Simulation summary

According to DFT (PBEsol), InBP2 (P-4m2, No. 115) (remark: doubtful: the cell and its end members may not have kept one structure) has a ΔH_mix relative to InP (F-43m) and BP (F-43m) of 370.9 meV per atom.